rhombohedral ordered Mg0.5Zn0.5Se in R3m, (11-20) facet, film thickness 8.1 Å by RPBE → calculated minimum vertical band gap 2.355 eV
orthorhombic ordered W0.5Mo0.5O3 in Amm2, sheet, 1-layer slab by rev-vdW-DF2 → cleavage energy E_cl 0.3 J m⁻²
rock-salt SrS in Fm-3m, (110) surface, 8.6 Å film by PBE0@PBE → calculated VBM–CBM gap 3.9 eV; vs observed: bulk SrS (rock salt, Fm-3m): band gap = 4.3 eV (indirect)
tetragonal ordered Mg0.5Zn0.5O in P4/mmm, (110) facet, film thickness 8.4 Å by DFT (LDA) → ionization potential 4.8 eV